Computed values

interstitial O₂ in a-InGaZnO with In:Ga:Zn = 4:1:1, at a site beside a void where it rests at charge 0 as a triplet O2 molecule, with O bonded to no metal, and O bonded to In at 2.59 Å, Fermi level at the conduction band minimum, against O2 gas; HSE06 (relaxed in HSE06) (remark: a learned potential made the glass; not checked against measurements, and a related check on crystals missed; without dispersion; one site in one model); defect formation energy, q = 0: 0.88 eV; defect formation energy, q = -1: 0.10 eV; defect formation energy, q = -2: -0.13 eV